DFT results

compound; system; method; remark; result
the transition state of the gas-phase reaction RuO4 + SiH3OH → RuO3(OSiH3)(OH); "singlet path; second reactant: a molecular model of a lone silanol, in its smallest model; surface modeled: silica"; ωB97X-D3(BJ); -; "absolute value of the imaginary frequency 1030 cm-1; Hirshfeld charge of the first reactant fragment 0.15 e"
TS of the addition channel leading to MoH(O)(SiH3O)F2 in the gas-phase reaction of MoO2F2 with SiH4; singlet path; ωB97X-D3(BJ); -; "absolute value of the imaginary frequency 357 cm-1; Mo–Si bond length (additional bond between the reactants) 2.83 Å; Mayer bond order of the additional Mo–Si bond between the two reactants 0.27; Hirshfeld charge of the first reactant fragment -0.05 e"
TS of the protolysis Zn(C2H5)2(g) + HN(CH3)2(g) → Zn(N(CH3)2)(C2H5)(g) + C2H6(g); singlet path; ωB97X-D3(BJ); -; "absolute value of the imaginary frequency 1576 cm-1; Zn–H bond length (additional bond between the reactants) 1.87 Å; Mayer bond order of the additional Zn–H bond between the two reactants 0.15; Hirshfeld charge of the first reactant fragment 0.06 e"
the transition state of the gas-phase ligand exchange SiCl(CH3)3 + BH3 → SiH(CH3)3 + BH2Cl; singlet path; ωB97X-D3(BJ); -; "absolute value of the imaginary frequency 232 cm-1; Si–B bond length (additional bond between the reactants) 2.47 Å; Mayer bond order of the additional Si–B bond between the two reactants 0.18; Hirshfeld charge of the first reactant fragment 0.21 e"
gas-phase ligand-exchange TS for PtCl2(CO)2 + SiH2Cl2 → PtHCl(CO)2 + SiHCl3; singlet path; ωB97X-D3(BJ); -; "absolute value of the imaginary frequency 146 cm-1; Pt–Si bond length (additional bond between the reactants) 2.87 Å; Mayer bond order of the additional Pt–Si bond between the two reactants 0.14; Hirshfeld charge of the first reactant fragment 0.14 e"
transition state of the gas-phase reaction HfCpCl3 + Si(NH2)4 → Hf(NHSi(NH2)3)Cl3 + CpH; "singlet path; second reactant: a molecular model of an amino group; surface modeled: silicon nitride"; ωB97X-D3(BJ); another of the model's groups binds in the highest saddle, which may lie too low; "absolute value of the imaginary frequency 1198 cm-1; Hf–N bond length (additional bond between the reactants) 2.38 Å; Mayer bond order of the additional Hf–N bond between the two reactants 0.46; Hirshfeld charge of the first reactant fragment -0.19 e"
TS for the abstraction BCl3 + SiCl3 → BCl2 + SiCl4 in the gas phase; doublet path; ωB97X-D3(BJ); -; "absolute value of the imaginary frequency 145 cm-1; B–Si bond length (additional bond between the reactants) 2.49 Å; Mayer bond order of the additional B–Si bond between the two reactants 0.37; Hirshfeld charge of the first reactant fragment -0.01 e; net spin population on the first reactant fragment 0.74"
gas-phase oxidative-addition TS for IrCl(CO)3 + NH3 → IrH(NH2)Cl(CO)3; singlet path; ωB97X-D3(BJ); -; "absolute value of the imaginary frequency 1428 cm-1; Hirshfeld charge of the first reactant fragment 0.02 e"
the transition state of the gas-phase abstraction Si(CH3)3(N(CH3)2) + H → Si(CH2)(CH3)2(N(CH3)2) + H2; doublet path; ωB97X-D3(BJ); -; "absolute value of the imaginary frequency 1439 cm-1; Hirshfeld charge of the first reactant fragment 0.03 e; net spin population on the first reactant fragment 0.60"
activated complex in the gas-phase abstraction reaction of AlH(CH3)2 with atomic hydrogen that yields Al(CH3)2 and H2; doublet path; ωB97X-D3(BJ); -; "absolute value of the imaginary frequency 440 cm-1; Al–H bond length (additional bond between the reactants) 1.71 Å; Mayer bond order of the additional Al–H bond between the two reactants 0.55; Hirshfeld charge of the first reactant fragment 0.01 e; net spin population on the first reactant fragment 0.83"
gas-phase ligand-exchange TS for SiHCl3 + BH3 → SiH2Cl2 + BH2Cl; singlet path; ωB97X-D3(BJ); -; "absolute value of the imaginary frequency 198 cm-1; Si–B bond length (additional bond between the reactants) 2.25 Å; Mayer bond order of the additional Si–B bond between the two reactants 0.30; Hirshfeld charge of the first reactant fragment 0.11 e"
gas-phase oxidative-addition TS for Ru(CO)4 + NH3 → RuH(NH2)(CO)4; singlet path; ωB97X-D3(BJ); -; "absolute value of the imaginary frequency 1294 cm-1; Hirshfeld charge of the first reactant fragment 0.16 e"
gas-phase TS for protolytic formation of SiH3I from SiH4 and HI with release of H2; singlet path; ωB97X-D3(BJ); -; "absolute value of the imaginary frequency 824 cm-1; Si–H bond length (additional bond between the reactants) 1.80 Å; Mayer bond order of the additional Si–H bond between the two reactants 0.25; Hirshfeld charge of the first reactant fragment 0.25 e"
transition state for SiCl(CH3)3 + Si(NH2)4 → Si(CH3)3(NHSi(NH2)3) + HCl in the gas phase; "singlet path, step 1 of 2; second reactant: a molecular model of an amino group; surface modeled: silicon nitride"; ωB97X-D3(BJ); -; "absolute value of the imaginary frequency 85 cm-1; Hirshfeld charge of the first reactant fragment -0.24 e"
transition state of the gas-phase reaction Hf(N(CH3)2)3Cp + SiH3OH → Hf(N(CH3)2)3(OSiH3) + CpH; "singlet path; second reactant: a molecular model of a lone silanol, in its smallest model; surface modeled: silica"; ωB97X-D3(BJ); -; "absolute value of the imaginary frequency 1119 cm-1; Hirshfeld charge of the first reactant fragment 0.11 e"
TS for the abstraction HfCl4 + SiCl3 → HfCl3 + SiCl4 in the gas phase; doublet path; ωB97X-D3(BJ); -; "absolute value of the imaginary frequency 52 cm-1; Hf–Si bond length (additional bond between the reactants) 2.79 Å; Mayer bond order of the additional Hf–Si bond between the two reactants 0.40; Hf–Cl bond length (additional bond between the reactants) 2.86 Å; Mayer bond order of the additional Hf–Cl bond between the two reactants 0.25; Hirshfeld charge of the first reactant fragment -0.12 e"